Relaxed structures from a DFT study of C on O's site next to Zr on Al's site in Al2O3 (R-3c)

They can include metastable forms and reference structures, such as a clean host or a free molecule. Learned potentials proposed many of the starting structures, and made any amorphous part.

A periodic cell (Al75CO113Zr, net moment 1 μB), relaxed in DD-r2SCAN (32.2% exact exchange):
190
Lattice="4.7188 10.8976 -4.2966 7.0782 -9.5354 -4.2966 -11.797 -1.3622 -4.2966" pbc="T T T"
O -0.72 -1.46 -11.817
O 1.64 0.111 -11.807
O -0.921 1.37 -11.803
Al 0 0.006 -10.982
Al 0.007 -2.718 -10.502
Al -2.356 1.364 -10.504
Al 2.36 1.36 -10.507
O 0.912 -4.087 -9.665
O -1.632 -2.826 -9.663
O 3.073 -2.83 -9.668
O -3.982 -1.256 -9.672
O 0.721 -1.249 -9.668
O 5.447 -1.248 -9.672
O -1.445 0.001 -9.667
O 3.275 -0.007 -9.679
O -3.989 1.249 -9.67
O 5.449 1.248 -9.688
O 0.724 1.256 -9.662
O -1.641 2.833 -9.669
O 3.08 2.835 -9.668
O -3.801 4.081 -9.667
O 0.915 4.089 -9.656
O -1.642 5.342 -9.659
O -1.644 -5.321 -9.645
O -3.812 -4.062 -9.636
Al 4.719 2.71 -8.859
Al -4.736 -5.426 -8.802
Al 0.002 -5.449 -8.827
Al -2.356 -1.361 -8.829
Al 2.358 -1.361 -8.837
Al 7.085 -1.351 -8.831
Al -4.711 2.715 -8.83
Al -0.007 2.729 -8.842
Al -2.358 6.815 -8.829
Al 2.352 -4.087 -8.351
Al -4.714 -0.003 -8.358
Al -0.004 -0.005 -8.363
Al 4.729 -0.019 -8.375
Al 9.444 0.006 -8.36
Al -2.37 4.088 -8.358
Al 2.364 4.086 -8.358
Al -4.718 8.18 -8.351
Al -4.723 -8.161 -8.332
Al -2.364 -4.083 -8.34
O 4.018 1.449 -7.576
O -0.915 -9.533 -7.519
O -3.082 -8.281 -7.505
O -5.453 -6.696 -7.489
O -0.726 -6.697 -7.511
O -3.276 -5.437 -7.493
O 1.441 -5.447 -7.513
O -5.449 -4.196 -7.506
O -0.725 -4.196 -7.513
O 3.977 -4.19 -7.507
O -3.079 -2.613 -7.51
O 1.628 -2.618 -7.519
O 6.333 -2.589 -7.509
O -5.613 -1.376 -7.525
O -0.915 -1.362 -7.522
O 3.801 -1.37 -7.527
O 8.523 -1.346 -7.518
O -3.084 -0.115 -7.523
O 1.637 -0.125 -7.536
O 6.362 -0.11 -7.527
O -5.436 1.471 -7.52
O -0.736 1.466 -7.528
O 8.722 1.473 -7.522
O -3.271 2.719 -7.519
O 1.451 2.726 -7.505
O 6.185 2.711 -7.535
O -7.851 2.819 -7.461
O -5.399 3.991 -7.518
O -0.739 3.971 -7.539
O 4.003 3.977 -7.514
O 8.71 3.976 -7.519
O 1.639 5.548 -7.492
O -7.792 5.586 -7.51
O -3.081 5.566 -7.518
O -5.626 6.82 -7.51
O -0.918 6.818 -7.52
O -3.082 8.068 -7.521
Al -7.082 -6.816 -6.676
Al -2.362 -6.807 -6.678
Al 2.354 -6.813 -6.686
Al -4.716 -2.727 -6.678
Al -0.009 -2.726 -6.683
Al 4.704 -2.719 -6.672
Al 9.439 -2.688 -6.663
Al 2.384 1.321 -6.728
Al 7.104 1.344 -6.687
Al -7.078 1.367 -6.673
Al -2.379 1.351 -6.684
Al -4.707 5.46 -6.674
Al -0.037 5.454 -6.693
Al 4.738 5.469 -6.693
Al -2.358 9.542 -6.692
Al 4.804 2.699 -6.268
Al 2.362 -9.535 -6.215
Al -4.725 -5.45 -6.192
Al -0.001 -5.448 -6.205
Al 4.7 -5.435 -6.202
Al -7.075 -1.366 -6.211
Al -2.363 -1.367 -6.209
Al 2.348 -1.393 -6.214
Al 7.076 -1.361 -6.202
Al -4.719 2.728 -6.203
Al -0.048 2.678 -6.24
Al -2.374 6.827 -6.207
Al 7.098 6.812 -6.206
Al 2.356 6.851 -6.222
Al -9.489 2.754 -6.118
O 3.213 2.442 -5.483
O 3.082 -8.064 -5.374
O 0.911 -6.815 -5.372
O 5.61 -6.804 -5.363
O -1.637 -5.561 -5.362
O 3.073 -5.561 -5.368
O -8.708 -3.973 -5.369
O -3.997 -3.979 -5.357
O 0.721 -3.979 -5.371
O 5.43 -3.97 -5.359
O -6.163 -2.723 -5.369
O -1.451 -2.726 -5.376
O 3.267 -2.735 -5.368
O -8.719 -1.467 -5.375
O -3.996 -1.475 -5.37
O 0.711 -1.48 -5.378
O 5.443 -1.479 -5.368
O 3.093 0.04 -5.373
O -6.357 0.108 -5.372
O -1.647 0.105 -5.379
O 0.918 1.331 -5.415
O 5.666 1.342 -5.388
O -3.814 1.355 -5.373
O -1.657 2.603 -5.371
O -3.998 4.2 -5.365
O 0.55 4.203 -5.408
O 5.453 4.197 -5.384
O -1.489 5.48 -5.358
O 3.365 5.58 -5.386
O 0.718 6.697 -5.367
O 5.489 6.726 -5.359
O 3.085 8.302 -5.371
O 0.914 9.538 -5.376
O 7.764 -5.531 -5.287
O -8.513 1.375 -5.346
O -6.336 2.613 -5.345
Zr 2.361 3.976 -4.555
Al 4.716 -8.173 -4.532
Al -2.354 -4.086 -4.536
Al 2.352 -4.091 -4.531
Al -9.447 0.003 -4.536
Al -4.727 -0.004 -4.538
Al -0.019 -0.004 -4.535
Al 4.749 -0.014 -4.538
Al -2.372 4.086 -4.53
Al 4.722 8.189 -4.532
Al 2.365 -6.812 -4.067
Al -4.719 -2.722 -4.061
Al 0.002 -2.72 -4.064
Al 4.711 -2.729 -4.051
Al 2.389 1.207 -4.071
Al -7.077 1.365 -4.052
Al -2.377 1.357 -4.061
Al -0.068 5.489 -4.032
Al 4.794 5.512 -4.047
O 1.643 -5.343 -3.225
O -0.91 -4.077 -3.24
O 3.804 -4.091 -3.217
O -3.084 -2.833 -3.22
O 1.638 -2.848 -3.223
O -5.443 -1.255 -3.23
O -0.736 -1.265 -3.226
O 3.999 -1.264 -3.214
O 1.426 -0.076 -3.23
O -3.285 -0.004 -3.227
O -5.443 1.249 -3.22
O -0.765 1.218 -3.214
O 4.045 1.219 -3.235
O -3.095 2.834 -3.224
O -0.954 4.105 -3.209
O 1.567 5.431 -3.165
C 1.681 2.723 -3.111
Al 2.361 -1.386 -2.375
Al -2.361 -1.35 -2.388
Al -0.071 2.706 -2.356
Al -0.002 -0.006 -1.908
O 0.916 -1.364 -1.068
O -1.642 -0.108 -1.072
O 0.688 1.447 -1.018

A periodic cell (Al75CO113Zr, charge -1), relaxed in DD-r2SCAN (32.2% exact exchange):
190
Lattice="4.7188 10.8976 -4.2966 7.0782 -9.5354 -4.2966 -11.797 -1.3622 -4.2966" pbc="T T T"
O -0.72 -1.455 -11.815
O 1.643 0.108 -11.798
O -0.929 1.373 -11.793
Al 0.001 0.01 -10.981
Al 0.004 -2.717 -10.503
Al -2.356 1.363 -10.504
Al 2.361 1.359 -10.511
O -1.653 -5.337 -9.65
O 0.91 -4.088 -9.665
O -1.632 -2.83 -9.662
O 3.068 -2.827 -9.669
O -3.98 -1.257 -9.672
O 0.718 -1.249 -9.665
O 5.444 -1.246 -9.672
O -1.446 0 -9.664
O 3.274 -0.009 -9.677
O -3.988 1.25 -9.669
O 5.451 1.249 -9.687
O 0.724 1.256 -9.659
O -1.643 2.833 -9.67
O 3.079 2.835 -9.667
O -3.799 4.081 -9.669
O 0.915 4.088 -9.655
O -1.643 5.345 -9.662
O -3.816 -4.059 -9.63
Al 4.715 2.708 -8.854
Al -0.008 -5.456 -8.836
Al -4.733 -5.43 -8.805
Al -2.355 -1.365 -8.829
Al 2.356 -1.36 -8.832
Al 7.085 -1.355 -8.83
Al -4.718 2.717 -8.828
Al -0.008 2.731 -8.835
Al -2.357 6.816 -8.829
Al 2.347 -4.088 -8.353
Al -4.716 -0.005 -8.356
Al -0.002 -0.001 -8.36
Al 4.727 -0.019 -8.373
Al 9.443 0.008 -8.359
Al -2.373 4.088 -8.36
Al 2.364 4.085 -8.353
Al -4.719 8.185 -8.351
Al -4.724 -8.166 -8.348
Al -2.365 -4.091 -8.349
O 4.018 1.444 -7.581
O -0.746 3.974 -7.551
O -0.911 -9.538 -7.509
O -3.082 -8.281 -7.502
O -5.454 -6.698 -7.488
O -0.721 -6.696 -7.502
O -3.276 -5.436 -7.488
O 1.441 -5.447 -7.512
O -5.449 -4.197 -7.505
O -0.726 -4.197 -7.517
O 3.966 -4.187 -7.506
O -3.076 -2.615 -7.51
O 1.626 -2.619 -7.519
O 6.333 -2.591 -7.511
O -5.605 -1.382 -7.526
O -0.914 -1.361 -7.521
O 3.801 -1.371 -7.525
O 8.524 -1.34 -7.514
O -3.084 -0.116 -7.522
O 1.64 -0.129 -7.536
O 6.36 -0.111 -7.526
O -5.433 1.47 -7.519
O -0.741 1.47 -7.532
O 8.72 1.474 -7.521
O -3.272 2.72 -7.519
O 1.452 2.727 -7.501
O 6.185 2.709 -7.535
O -7.833 2.82 -7.463
O -5.401 3.994 -7.523
O 4.004 3.98 -7.515
O 8.707 3.977 -7.519
O -7.785 5.597 -7.506
O -3.084 5.568 -7.522
O 1.641 5.556 -7.5
O -5.623 6.826 -7.506
O -0.921 6.82 -7.524
O -3.081 8.069 -7.521
Al -7.08 -6.817 -6.677
Al -2.362 -6.809 -6.678
Al 2.355 -6.811 -6.685
Al -4.712 -2.73 -6.68
Al -0.01 -2.729 -6.684
Al 4.705 -2.723 -6.675
Al 9.44 -2.704 -6.67
Al 2.383 1.314 -6.699
Al 7.103 1.343 -6.684
Al -7.086 1.373 -6.672
Al -2.378 1.353 -6.682
Al -4.711 5.459 -6.677
Al -0.038 5.457 -6.697
Al 4.73 5.478 -6.684
Al -2.357 9.542 -6.689
Al 4.802 2.7 -6.265
Al 2.363 -9.534 -6.213
Al -4.724 -5.452 -6.194
Al -0.002 -5.45 -6.208
Al 4.711 -5.442 -6.204
Al -7.068 -1.363 -6.21
Al -2.361 -1.366 -6.209
Al 2.347 -1.39 -6.206
Al 7.077 -1.364 -6.203
Al -9.498 2.695 -6.151
Al -4.719 2.729 -6.205
Al -0.045 2.684 -6.227
Al -2.378 6.828 -6.206
Al 7.101 6.813 -6.207
Al 2.36 6.852 -6.212
O 3.234 2.415 -5.49
O 3.082 -8.063 -5.372
O 0.912 -6.816 -5.369
O 5.614 -6.807 -5.368
O -1.636 -5.561 -5.363
O 3.076 -5.562 -5.368
O -8.704 -3.971 -5.369
O -3.996 -3.979 -5.358
O 0.722 -3.981 -5.375
O 5.429 -3.968 -5.357
O -6.159 -2.723 -5.368
O -1.452 -2.727 -5.381
O 3.266 -2.737 -5.367
O -8.716 -1.467 -5.374
O -3.992 -1.476 -5.368
O 0.708 -1.485 -5.378
O 5.441 -1.477 -5.368
O 3.081 0.034 -5.353
O -6.343 0.103 -5.368
O -1.648 0.104 -5.379
O 0.904 1.312 -5.439
O 5.672 1.339 -5.388
O -3.812 1.356 -5.373
O -1.662 2.605 -5.371
O -3.999 4.202 -5.367
O 0.526 4.229 -5.443
O 5.457 4.199 -5.391
O -1.502 5.49 -5.36
O 3.387 5.631 -5.386
O 0.712 6.712 -5.378
O 5.507 6.736 -5.356
O 3.085 8.314 -5.37
O 0.911 9.54 -5.374
O 7.762 -5.529 -5.278
O -8.475 1.377 -5.308
O -6.323 2.615 -5.339
Al -9.449 0.013 -4.551
Zr 2.34 3.935 -4.571
Al 4.72 -8.168 -4.534
Al -2.351 -4.087 -4.532
Al 2.352 -4.093 -4.532
Al -4.722 -0.004 -4.537
Al -0.013 0.001 -4.536
Al 4.735 -0.009 -4.538
Al -2.37 4.095 -4.528
Al 4.724 8.187 -4.531
Al 2.362 -6.812 -4.066
Al -4.716 -2.722 -4.061
Al 0.003 -2.716 -4.066
Al 4.713 -2.728 -4.053
Al -2.372 1.361 -4.058
Al 4.774 5.51 -4.054
Al 2.373 1.249 -3.993
Al -7.074 1.362 -4.048
Al -0.05 5.475 -4.034
O -0.906 -4.069 -3.251
O 1.641 -5.341 -3.226
O 3.805 -4.092 -3.217
O -3.082 -2.829 -3.221
O 1.641 -2.848 -3.226
O -5.44 -1.256 -3.227
O -0.739 -1.266 -3.226
O 4.002 -1.269 -3.209
O 1.42 -0.088 -3.224
O -3.284 -0.002 -3.226
O -5.441 1.248 -3.215
O -0.763 1.215 -3.214
O 4.065 1.209 -3.225
O -3.1 2.832 -3.226
C 1.666 2.777 -3.16
O -0.975 4.117 -3.209
O 1.567 5.459 -3.181
Al 2.362 -1.387 -2.374
Al -2.359 -1.349 -2.386
Al -0.018 2.716 -2.394
Al -0.001 0.002 -1.902
O 0.917 -1.365 -1.064
O -1.647 -0.106 -1.072
O 0.669 1.424 -0.977

A periodic cell (Al75CO113Zr, charge +1), relaxed in r2SCAN:
190
Lattice="4.7594 10.9914 -4.332 7.1392 -9.6175 -4.332 -11.8986 -1.3739 -4.332" pbc="T T T"
O -0.711 -1.476 -11.871
O 1.648 0.117 -11.905
O -0.919 1.376 -11.903
Al 0.003 0.009 -11.055
Al 0.003 -2.739 -10.564
Al -2.378 1.368 -10.579
Al 2.369 1.362 -10.587
O -3.838 -4.119 -9.765
O 5.493 -1.248 -9.761
O -3.851 4.11 -9.752
O 0.911 4.105 -9.77
O -1.692 5.358 -9.773
O -1.659 -5.382 -9.75
O 0.919 -4.119 -9.733
O -1.656 -2.86 -9.738
O 3.113 -2.863 -9.743
O -4.023 -1.27 -9.745
O 0.736 -1.26 -9.73
O -1.455 0.004 -9.734
O 3.297 -0.002 -9.741
O -4.029 1.256 -9.738
O 0.726 1.262 -9.741
O 5.48 1.269 -9.736
O 3.108 2.815 -9.737
O -1.659 2.854 -9.746
Al -4.77 -5.489 -8.939
Al -0.004 -5.499 -8.91
Al -2.373 -1.37 -8.911
Al 2.383 -1.375 -8.902
Al 7.146 -1.292 -8.931
Al -4.755 2.739 -8.901
Al -0.013 2.743 -8.909
Al 4.773 2.743 -8.901
Al -2.42 6.84 -8.921
Al -4.767 -8.253 -8.422
Al -2.386 -4.124 -8.427
Al 2.38 -4.118 -8.424
Al -4.763 0.003 -8.425
Al 0.005 0.008 -8.416
Al 4.755 0.006 -8.417
Al 9.55 0.018 -8.38
Al 2.404 4.019 -8.422
Al -2.39 4.115 -8.427
Al -4.756 8.26 -8.413
O 6.453 -2.646 -7.654
O -0.938 -9.606 -7.581
O -3.118 -8.357 -7.589
O -5.515 -6.771 -7.605
O -0.728 -6.76 -7.597
O -3.31 -5.502 -7.586
O 1.457 -5.489 -7.58
O -5.521 -4.245 -7.646
O -0.745 -4.224 -7.553
O 4.043 -4.234 -7.605
O -3.115 -2.647 -7.556
O 1.661 -2.635 -7.578
O -5.686 -1.372 -7.587
O -0.922 -1.363 -7.588
O 3.847 -1.377 -7.588
O 8.603 -1.379 -7.607
O -3.116 -0.107 -7.573
O 1.655 -0.115 -7.572
O 6.409 -0.114 -7.575
O -5.49 1.484 -7.581
O -0.733 1.49 -7.577
O 4.03 1.478 -7.567
O 8.806 1.493 -7.551
O -3.304 2.747 -7.58
O 1.447 2.714 -7.57
O 6.228 2.739 -7.581
O -5.487 4.002 -7.568
O -0.731 4.013 -7.584
O 4.056 3.987 -7.575
O 8.786 4.002 -7.583
O -7.852 5.605 -7.557
O -3.136 5.588 -7.581
O -1.019 6.826 -7.627
O -5.671 6.878 -7.564
O -3.126 8.14 -7.572
O 1.681 5.425 -7.549
C 1.376 7.984 -7.261
Al -2.38 -6.893 -6.757
Al -4.813 -2.765 -6.781
Al 4.772 -2.751 -6.767
Al 0.015 5.51 -6.791
Al -7.172 -6.886 -6.747
Al 2.383 -6.865 -6.744
Al 0.024 -2.72 -6.747
Al 9.526 -2.739 -6.742
Al -7.137 1.38 -6.739
Al -2.376 1.394 -6.738
Al 2.378 1.362 -6.727
Al 7.147 1.376 -6.737
Al 4.837 5.441 -6.728
Al -4.764 5.492 -6.735
Al -2.415 9.636 -6.726
Al -4.832 -5.571 -6.324
Al 0.03 -5.506 -6.272
Al 4.751 -5.513 -6.257
Al 2.399 -1.368 -6.254
Al 7.149 -1.367 -6.27
Al -7.161 -1.348 -6.265
Al -2.393 -1.313 -6.285
Al -4.763 2.745 -6.256
Al 4.761 2.727 -6.252
Al 0.003 2.766 -6.258
Al -2.389 6.877 -6.266
Al 7.147 6.873 -6.253
Al 2.363 -9.588 -6.248
Al -9.515 2.741 -6.248
Al 2.645 6.903 -6.2
O 0.829 7.141 -5.885
O -4.254 -4.055 -5.524
O 5.492 -4.015 -5.463
O 3.114 -8.116 -5.414
O 0.932 -6.873 -5.416
O 5.68 -6.877 -5.41
O -1.6 -5.729 -5.426
O 3.109 -5.603 -5.426
O 7.866 -5.601 -5.429
O -8.798 -4.008 -5.417
O 0.724 -4 -5.409
O 3.307 -2.755 -5.428
O -6.285 -2.725 -5.421
O -1.381 -2.603 -5.419
O -8.796 -1.474 -5.416
O -4.024 -1.528 -5.382
O 0.769 -1.461 -5.399
O 5.491 -1.49 -5.449
O -6.405 0.12 -5.422
O -1.652 0.136 -5.414
O 3.113 0.119 -5.413
O -8.598 1.373 -5.417
O -3.836 1.375 -5.416
O 0.919 1.395 -5.401
O 5.686 1.366 -5.413
O -6.412 2.641 -5.418
O 3.105 2.644 -5.411
O -1.647 2.659 -5.417
O -4.032 4.234 -5.417
O 5.5 4.215 -5.41
O 0.727 4.312 -5.391
O -1.395 5.536 -5.405
O 3.343 5.482 -5.388
O 5.517 6.749 -5.384
O 3.185 8.388 -5.329
O 0.922 9.73 -5.33
Al 4.759 -8.242 -4.562
Zr -2.503 -4.068 -4.599
Al 2.389 -4.13 -4.579
Al -9.521 0.006 -4.57
Al -4.758 0.011 -4.564
Al -0.001 0.015 -4.568
Al 4.761 -0.005 -4.583
Al -2.397 4.123 -4.586
Al 2.388 4.126 -4.568
Al 4.814 8.254 -4.528
Al 2.388 -6.882 -4.099
Al 4.739 -2.75 -4.12
Al -4.957 -2.699 -4.075
Al 0.076 -2.706 -4.067
Al -7.138 1.372 -4.093
Al -2.383 1.377 -4.084
Al 2.379 1.38 -4.084
Al 4.778 5.497 -4.066
Al -0.056 5.392 -4.002
O 1.679 -5.394 -3.253
O 3.838 -4.127 -3.265
O 4.029 -1.256 -3.267
O -3.117 2.861 -3.256
O 1.635 5.425 -3.294
O -0.786 -4.121 -3.189
O 1.685 -2.853 -3.24
O -0.738 -1.267 -3.228
O -5.561 -1.2 -3.25
O -3.314 0.015 -3.241
O 1.456 0.006 -3.241
O -5.492 1.282 -3.249
O -0.733 1.257 -3.245
O 4.029 1.271 -3.25
O 1.643 2.876 -3.249
O -0.946 4.071 -3.231
O 3.829 4.13 -3.24
Al 2.392 -1.362 -2.4
Al 0.001 2.718 -2.389
Al -2.406 -1.336 -2.335
Al 0.005 -0.01 -1.915
O 0.938 -1.368 -1.07
O -1.635 -0.098 -1.062
O 0.729 1.486 -1.082

A periodic cell (Al75CO113Zr, net moment 1 μB), relaxed in r2SCAN:
190
Lattice="4.7594 10.9914 -4.332 7.1392 -9.6175 -4.332 -11.8986 -1.3739 -4.332" pbc="T T T"
O -0.726 -1.474 -11.914
O 1.654 0.112 -11.904
O -0.928 1.382 -11.901
Al 0 0.006 -11.074
Al 0.007 -2.741 -10.586
Al -2.376 1.375 -10.588
Al 2.38 1.372 -10.591
O -4.017 -1.266 -9.751
O 5.493 -1.258 -9.751
O 3.303 -0.007 -9.759
O 5.496 1.259 -9.768
O -1.659 -5.368 -9.725
O -3.845 -4.096 -9.715
O 0.92 -4.122 -9.744
O -1.646 -2.851 -9.743
O 3.099 -2.854 -9.747
O 0.727 -1.259 -9.747
O -1.457 0.001 -9.747
O -4.023 1.26 -9.749
O 0.73 1.266 -9.742
O -1.655 2.857 -9.748
O 3.106 2.86 -9.748
O -3.833 4.117 -9.747
O 0.923 4.124 -9.736
O -1.656 5.388 -9.738
Al -4.777 -5.472 -8.877
Al 0.002 -5.496 -8.902
Al -2.376 -1.373 -8.904
Al 2.378 -1.372 -8.911
Al 7.146 -1.362 -8.906
Al -4.752 2.738 -8.904
Al 4.759 2.733 -8.934
Al -0.007 2.753 -8.917
Al -2.379 6.873 -8.903
Al -4.763 -8.23 -8.4
Al -2.384 -4.119 -8.407
Al 2.372 -4.122 -8.418
Al -4.755 -0.003 -8.425
Al -0.004 -0.005 -8.429
Al 4.77 -0.018 -8.442
Al 9.525 0.006 -8.426
Al -2.391 4.123 -8.425
Al 2.384 4.121 -8.424
Al -4.759 8.25 -8.418
O -0.923 -9.615 -7.581
O -3.109 -8.353 -7.567
O -5.5 -6.753 -7.552
O -0.732 -6.755 -7.573
O -3.304 -5.483 -7.554
O 1.454 -5.494 -7.575
O -5.496 -4.232 -7.568
O -0.731 -4.232 -7.575
O 4.012 -4.226 -7.569
O -3.105 -2.635 -7.571
O 1.643 -2.64 -7.581
O 6.388 -2.611 -7.57
O -5.661 -1.387 -7.587
O -0.923 -1.373 -7.584
O 3.834 -1.381 -7.588
O 8.597 -1.357 -7.579
O -3.111 -0.116 -7.585
O 1.652 -0.126 -7.597
O 6.416 -0.111 -7.589
O -5.483 1.484 -7.582
O -0.742 1.479 -7.59
O 4.053 1.462 -7.638
O 8.798 1.486 -7.584
O -3.3 2.743 -7.581
O 1.464 2.749 -7.567
O 6.239 2.734 -7.597
O -5.447 4.025 -7.58
O -0.745 4.005 -7.602
O 4.039 4.011 -7.578
O 8.786 4.01 -7.581
O -7.859 5.633 -7.572
O -3.108 5.614 -7.58
O 1.652 5.596 -7.554
O -5.675 6.879 -7.572
O -0.927 6.877 -7.582
O -3.108 8.137 -7.583
O -7.919 2.841 -7.522
Al 2.405 1.334 -6.784
Al -0.037 5.501 -6.75
Al -7.143 -6.874 -6.733
Al -2.382 -6.866 -6.735
Al 2.375 -6.872 -6.743
Al -4.756 -2.75 -6.736
Al -0.009 -2.75 -6.74
Al 4.745 -2.742 -6.729
Al 9.52 -2.711 -6.72
Al -7.138 1.378 -6.729
Al -2.399 1.363 -6.741
Al 7.166 1.356 -6.744
Al -4.749 5.506 -6.731
Al 4.778 5.514 -6.75
Al -2.378 9.624 -6.749
Al 2.383 -9.617 -6.264
Al -0.001 -5.495 -6.254
Al 4.741 -5.482 -6.251
Al -7.136 -1.378 -6.26
Al -2.383 -1.379 -6.258
Al 2.368 -1.404 -6.262
Al 7.137 -1.373 -6.251
Al -0.048 2.702 -6.29
Al 4.845 2.724 -6.317
Al -4.76 2.752 -6.252
Al -2.395 6.885 -6.255
Al 2.376 6.907 -6.27
Al 7.158 6.871 -6.255
Al -4.765 -5.497 -6.241
Al -9.572 2.776 -6.17
O 0.926 1.345 -5.458
O 3.242 2.464 -5.529
O 0.555 4.241 -5.454
O 3.109 -8.133 -5.418
O 0.92 -6.874 -5.416
O 5.66 -6.863 -5.409
O -1.651 -5.609 -5.406
O 3.1 -5.608 -5.412
O -8.783 -4.007 -5.413
O -4.031 -4.013 -5.402
O 0.727 -4.013 -5.415
O 5.477 -4.004 -5.403
O 3.295 -2.758 -5.412
O -6.216 -2.747 -5.414
O -1.463 -2.75 -5.42
O -8.794 -1.481 -5.419
O -4.03 -1.488 -5.414
O 0.717 -1.492 -5.422
O 5.489 -1.491 -5.413
O 3.119 0.043 -5.415
O -6.411 0.109 -5.416
O -1.661 0.106 -5.423
O -8.587 1.386 -5.392
O -3.847 1.367 -5.418
O 5.715 1.354 -5.432
O -6.391 2.635 -5.388
O -1.671 2.625 -5.416
O -4.033 4.236 -5.409
O 5.501 4.233 -5.429
O -1.502 5.527 -5.402
O 3.393 5.623 -5.429
O 0.723 6.756 -5.411
O 5.535 6.783 -5.403
O 3.111 8.372 -5.415
O 0.922 9.62 -5.42
O 7.832 -5.579 -5.331
Al 4.757 -8.243 -4.571
Al -2.375 -4.121 -4.575
Al 2.373 -4.126 -4.57
Al -9.527 0.002 -4.575
Al -4.767 -0.005 -4.578
Al -0.019 -0.004 -4.575
Al 4.789 -0.013 -4.577
Zr 2.377 4.004 -4.591
Al -2.392 4.122 -4.57
Al 4.763 8.258 -4.571
Al 2.385 -6.871 -4.098
Al 4.751 -2.752 -4.083
Al -4.76 -2.746 -4.092
Al 0.002 -2.744 -4.095
Al 2.409 1.222 -4.098
Al -7.137 1.377 -4.083
Al -2.398 1.369 -4.092
Al -0.066 5.537 -4.064
Al 4.831 5.556 -4.079
O 1.657 -5.389 -3.252
O -0.918 -4.113 -3.265
O -5.49 -1.265 -3.256
O -0.742 -1.275 -3.252
O 1.439 -0.075 -3.255
O -3.313 -0.004 -3.253
O 4.079 1.229 -3.26
O -3.121 2.858 -3.251
O 3.837 -4.126 -3.243
O -3.111 -2.858 -3.246
O 1.652 -2.872 -3.249
O 4.033 -1.275 -3.24
O -0.77 1.229 -3.241
O -5.49 1.26 -3.247
O -0.961 4.141 -3.237
O 1.58 5.478 -3.19
C 1.695 2.746 -3.134
Al -2.381 -1.363 -2.41
Al 2.382 -1.399 -2.396
Al -0.071 2.73 -2.38
Al -0.002 -0.007 -1.922
O 0.924 -1.376 -1.076
O -1.656 -0.109 -1.081
O 0.696 1.46 -1.028
